Ni3Sn2BiSb (space group Pm), SL with (m, n) = (2, 2) by DFT (PBEsol) → density 9.610 g/cm³, mean distance to the nearest neighbour 2.585 Å, lattice constant a 5.303 Å, lattice constant b 4.062 Å, lattice constant c 12.15 Å, β of the conventional cell 100.7 °